Computed values

Q: What does mTASK give for SrPbF6 in #148 (+2.25% shear strain between [1-100] and [11-20])?
A: The calculated band gap E_g is 5.76 eV.

Task: estimate the HSE06 hybrid DFT result for MnAlSi in #129.
Answer: calculated band gap E_g 0.00 eV